orthorhombic Ta₅Nb₃Ru in Imm2
functional: DFT (r2SCAN)
near-Fermi-level density of states (DOS, window half-width ≈ 0.4 eV): 0.979 states/eV per atom
mixing energy relative to Ta₈Ru and Nb₈Ru in the I4/mmm structure: 6.093 meV per atom

monoclinic La₄MoSeS₂Te₈ in Cm
functional: mBEEF
remark: doubtful
near-Fermi-level density of states (DOS, window half-width ≈ 0.4 eV): 0.374 states/eV per atom

W2NiB2 in Immm, C substituting for B, 1 in 14
functional: DFT-PBEsol
near-Fermi-level density of states (DOS, window half-width ≈ 0.4 eV): 0.316 states/eV per atom

cubic VCo₃ in Pm3̄m, Sb-for-Co substitution, 1 in 24
functional: hybrid DFT (HSE06)
near-Fermi-level density of states (DOS, window half-width ≈ 0.4 eV): 0.400 states/eV per atom

cubic CePt₂ in Fd3̄m
functional: PBEsol+SOC
near-Fermi-level density of states (DOS, window half-width ≈ 0.4 eV): 2.600 states/eV per atom
maximum local spin moment: 0.465 Bohr magnetons
maximum absolute m_orb over all atomic sites: 0.333 Bohr magnetons

trigonal Hf₂TaS₄Se₂ in P3̄m1
functional: TM
near-Fermi-level density of states (DOS, window half-width ≈ 0.4 eV): 0.269 states/eV per atom

IrGe4 in P3121, Mg substituting for Ir, 1 in 6
functional: HISS
near-Fermi-level density of states (DOS, window half-width ≈ 0.4 eV): 0.220 states/eV per atom

tetragonal Ca₄InSb in P4/mmm
functional: hybrid DFT (HSE06)
near-Fermi-level density of states (DOS, window half-width ≈ 0.4 eV): 0.240 states/eV per atom

InAlBSb3 in Cm
functional: DFT-PBEsol
near-Fermi-level density of states (DOS, window half-width ≈ 0.4 eV): 0.089 states/eV per atom

rhombohedral Mg₂Au₄CuSn in R3̄m, neutral missing Mg atom, 32-atom cell
functional: r2SCAN+SOC
near-Fermi-level density of states (DOS, window half-width ≈ 0.4 eV): 0.291 states/eV per atom

triclinic Ti₅TaC₅ in P1̄, neutral O interstitial, 33-atom cell
functional: PBEsol+U
near-Fermi-level density of states (DOS, window half-width ≈ 0.4 eV): 0.316 states/eV per atom

Ge3Si2C in P3m1
functional: DFT (LDA)
remark: doubtful: the average over energy may be far from the value at the Fermi level itself, and can even change the other way
near-Fermi-level density of states (DOS, window half-width ≈ 0.4 eV): 0.156 states/eV per atom

SrAu2Ga2 in Cmme, Al substituting for Ga (5-fold site), 1 in 12
functional: hybrid DFT (HSE06)
near-Fermi-level density of states (DOS, window half-width ≈ 0.4 eV): 0.345 states/eV per atom

cubic LaPdSi in P2₁3, Ba-for-La substitution, 25% Ba
functional: DFT (r2SCAN)
remark: doubtful: the average over energy may be far from the value at the Fermi level itself, and can even change the other way
near-Fermi-level density of states (DOS, window half-width ≈ 0.4 eV): 0.515 states/eV per atom

tetragonal Zr₄NbAu₃ in P4/mmm, Sc-for-Nb substitution, 1 in 4
functional: r2SCAN+SOC
near-Fermi-level density of states (DOS, window half-width ≈ 0.4 eV): 1.118 states/eV per atom

La2Pt3InGe4 in P-4m2, neutral Ge-on-Pt antisite (5-fold site), 30-atom cell
functional: AM05
near-Fermi-level density of states (DOS, window half-width ≈ 0.4 eV): 0.308 states/eV per atom

V10Ge7 in P-31m
functional: MS0
near-Fermi-level density of states (DOS, window half-width ≈ 0.4 eV): 0.686 states/eV per atom

Ti₂AlC MAX phase, Nb-for-Ti substitution, 1 in 16
functional: DFT-PBEsol
near-Fermi-level density of states (DOS, window half-width ≈ 0.4 eV): 0.390 states/eV per atom

tetragonal YRuZn₂ in I4/mmm, neutral missing Zn atom, 32-atom cell
functional: DFT-PBEsol
near-Fermi-level density of states (DOS, window half-width ≈ 0.4 eV): 0.389 states/eV per atom

orthorhombic RhCu₂Al₄ in Cmmm, neutral Al-on-Rh antisite, 42-atom cell
functional: DFT-PBEsol
near-Fermi-level density of states (DOS, window half-width ≈ 0.4 eV): 0.204 states/eV per atom

tetragonal TaMoN in P4/nmm, Hf-for-Mo substitution, 1 in 8
functional: hybrid DFT (HSE06)
near-Fermi-level density of states (DOS, window half-width ≈ 0.4 eV): 0.235 states/eV per atom

α-MoB2 in P6/mmm, F substituting for B, 1 in 16
functional: DFT (LDA)
near-Fermi-level density of states (DOS, window half-width ≈ 0.4 eV): 0.449 states/eV per atom

trigonal NbW₃S₅Te₃ in P3m1, neutral W-on-Te antisite (site 1 of 3), 36-atom cell
functional: r2SCAN+rVV10
near-Fermi-level density of states (DOS, window half-width ≈ 0.4 eV): 0.380 states/eV per atom

tetragonal Pd₅Sn₇ in I4mm, neutral missing Pd atom (10-fold site), 36-atom cell
functional: rVV10
near-Fermi-level density of states (DOS, window half-width ≈ 0.4 eV): 0.389 states/eV per atom